PBEsol predicts that Pb₆TeSe₂S₃ (C2/m, #12) has a mean atomic volume of 27.8 Å3/atom.
HSE06 gives a neutral vacancy on the O sublattice (next to 1 Sn and 3 Zn) in a sheet of Sn₂ZnO₃ (supercell size: 36 atoms) a theoretical largest gap near E_F of 2.631 eV and a theoretical energy separation between the highest filled and lowest empty states of 2.631 eV.